DFT results

H-decorated V_Si near the HfO2/Si(001) interface, 3.1 Å into the Si from interface 1, the upper (001) face of Si against HfO2 by r2SCAN (remark: one site in one model; includes a wider rearrangement of the stack; its rebonding leaves an atom further out short of a bond; the passivant doesn't stay bonded at the defect; its depth differs with its charge; not checked against measurements) => Eb (positive if bound) vs. H_i at a depth of 7.9 Å in Si, at EF = Ev(Si) 1.76 eV
a Si vacancy with added H near the interface of HfSiO4 on Si(001), 3.1 Å into the Si from interface 1, the upper (001) face of Si against HfSiO4 by HSE06 (remark: one site in one model; includes a wider rearrangement of the stack; the defect moves or rebonds away from this site; not checked against measurements) => binding energy Eb vs. H_i located 7.9 Å into the Si (EF at mid-gap of Si, positive = bound) 1.06 eV, Eb (relative to H_i at 7.9 Å depth in Si, EF = EC of Si, positive if bound) 1.30 eV